First-principles data

CIN [Pmmn], at p = 1.5 GPa
functional: r2SCAN+D3(BJ)
lowest optical phonon at the zone centre (negative if imaginary): 59.36 cm⁻¹

Sc2Pb2O5 [C2/m]
functional: DFT-r2SCAN
mean distance from the Pb site to its 7 nearest neighbours: 2.735 Å

CoUP2 [P4/nmm], +3% strain along the [001] axis, no transverse cell relaxation
functional: DFT-PBEsol
density of states within about 0.2 eV of the Fermi level: 1.588 states/eV per atom
spin polarisation near the Fermi level: 59.24 %
largest spin moment on one atom: 1.499 μB
energy relative to the unstrained cell: 6.058 meV/atom
uniaxial stress, positive in tension: 4.830 GPa

Ge2Sn7C3 [Cm]
functional: optB88-vdW
calculated band gap: 0.00 eV

CV2 [P-3m1], -1.2% [0001] uniaxial strain
functional: DFT (LDA)
density of states within about 0.2 eV of the Fermi level: 0.621 states/eV per atom
mean Fermi velocity: 2.140 10⁵ m/s

PdTl2F3Br [Amm2], under +6.75% shear between [001] and [100]
functional: MS0
electron effective mass: 0.89 electron masses

Sr6TeS4Se [C2/m], at p = 1.5 GPa
functional: DFT-PBEsol
calculated band gap: 1.87 eV

SnGeSc4S8 [R3m], with the lattice vectors of SnGeSc4Se8
functional: PBEsol0
calculated band gap: 2.62 eV

C26H12S8 [P-1], at p = 2 GPa
functional: HSE06+D3(BJ)
calculated smallest direct gap: 1.794 eV

Cr2LuYO8 [I-4m2], spin polarisation off
functional: DFT-r2SCAN
density of states within about 0.4 eV of the Fermi level: 0.791 states/eV per atom
energy relative to the ferromagnetic start: 373.8 meV per Cr atom

CuLiSe [P63/mmc]
functional: DFT-PBEsol
density: 5.090 g/cm³
mean distance to the nearest neighbour: 2.523 Å
lattice constant a: 4.042 Å
lattice constant c: 6.892 Å
mean distance from the Li site to its 12 nearest neighbours: 2.901 Å

Rb2O8IBr [I-4m2], at p = 5 GPa
functional: HSEsol
calculated smallest direct gap: 4.609 eV

Zn3Pt12Cr [P4/mmm], (001) biaxial strain, ε = -1.5%
functional: DFT-PBEsol
volume: 14.3 Å³ per atom

Lu2SSe2 [C2]
functional: DD-RSH-CAM
calculated band gap: 2.36 eV

AgTeO3 [C2/m]
functional: SevenNet-l3i5 (machine-learned potential)
remark: doubtful: it includes the strain energy of another functional's geometry
formation energy: -0.59 eV per atom

NbW2ZrC4 [C2/m], (001) biaxial strain, ε = +2.4%
functional: PET-OMat-S (machine-learned potential)
energy relative to the unstrained cell: 22.46 meV/atom
mean in-plane stress, positive in tension: 12.80 GPa